r2SCAN run on Ti2MnBe in Fm-3m finished: phonon-limited resistivity along the most conductive direction at 300 K = 27.56 micro-ohm cm
r2SCAN run on ScNi5 in P6/mmm finished: total magnetic moment per atom = 0.32 μ_B/atom
r2SCAN run on ZrTiC(101) in Imma finished: surface energy σ = 2.41 J m-2
HSE06 run on CaMgSiO4 olivine, temperature: 300 finished: c-axis κ_l at T = 300 K obtained by solving the BTE at the HSE06 level = 6.72 W m-1 K-1 [experiment: thermal conductivity = 3.19 W/(m K) (monticellite, 298 K)]